tungsten disulfide (WS₂), atomically thin sheet by PBE => DOS within ~0.2 eV of E_F 0.421 states/eV per atom
W2SSe3 (C2/m), +1% biaxial strain in the (100) plane by r2SCAN+D3(BJ) => lattice parameter along the a axis 26.35 Å, b lattice parameter 3.299 Å, c lattice constant 5.709 Å, ρ_calc 8.714 g/cm3, nearest-neighbor distance averaged over all atoms 2.473 Å, min. Se–1NN distance 2.531 Å
rutile tin dioxide (P4₂/mnm) by SCAN => computed minimum direct energy gap 1.125 eV [expt.: band gap 3.7 eV (n-type)]
TiNbAlC (P-3m1), P-3m1 order with 0% unlike pairs by PET-MAD-S 1.6 (machine-learned potential) => average volume per atom 14.2 Å3/atom